First-principles data

Calculations on ordered In$_{0.5}$Al$_{0.5}$P$_{0.5}$Sb$_{0.5}$ (R3m) with DFT (PBEsol) yield a density of states N(E) averaged over approximately E$_F$ ± 0.2 eV of 0.080 states/eV per atom.

Calculations on LiTiRhPb (F$\bar{4}$3m) with DFT (r2SCAN) yield a volume per atom of 16 Å³ per atom.

Calculations on Ba$_2$Sb$_2$O$_5$ (P2$_1$/c) with DFT (LDA) yield a volume per atom of 17 Å³ per atom.

With DFT (r2SCAN), we obtain for ordered Rb$_{0.5}$K$_{1.5}$ZnAsH (Pm) (-2.4% axial strain in the [001] direction) a static dielectric constant κ of 9.

With PET-MAD-S 1.6 (machine-learned potential), we obtain for Al$_2$SiS (I$\bar{4}$2d) a compression modulus of 71 GPa.

With MACE-MPA-0 (machine-learned potential), we obtain for NbRh$_4$Al$_5$ (P4/mmm) a volume per atom of 14 Å³ per atom.

Calculations on AgMn$_2$TlTe$_4$ (I$\bar{4}$2m) with hybrid DFT (HSE06) yield a theoretical direct band gap of 1.388 eV and a highest spin moment of any atom of 4.601 μB.

With DFT (PBEsol), we obtain for NaLiCdO2 (P3m1) (+1.5% biaxial strain in the (11-20) plane) a theoretical energy gap of 0.9 eV.

Calculations on CaRhGa (P4/nmm) with PBEsol+SOC yield a density of states N(E) averaged over approximately E$_F$ ± 0.2 eV of 0.323 states/eV per atom.

Calculations on CaLaZn$_3$In (P3m1) with DFT (PBEsol) yield a volume per atom of 23 Å³ per atom.

With mBEEF, we obtain for MoAu$_2$Cu (P4/mmm) a formation energy of 0.1 eV/atom.

Calculations on Na$_2$MnO$_2$ (P$\bar{3}$m1) with RPA@r2SCAN (remark: doubtful: it includes the strain energy of another functional's geometry) yield a formation energy of -1.5 eV/atom.

Calculations on Ca2Au (Cmce) with PET-MAD-S 1.6 (machine-learned potential) (remark: doubtful: it relaxed to a cell whose proportions differ from the given one's by over 8%) yield a lowest zone-center optical phonon frequency (negative if imaginary) of -39.13 cm^-1.

With MACE-MPA-0 (machine-learned potential), we obtain for TcAgF$_6$ (R$\bar{3}$) a compression modulus of 9 GPa.

Calculations on Sb$_2$S$_2$Se (R$\bar{3}$m) with RPA@r2SCAN yield a formation energy of -0.3 eV/atom.

Calculations on Ti2PdAg (Fm-3m) with MACE-MPA-0 (machine-learned potential) yield a formation energy of -0.2 eV/atom.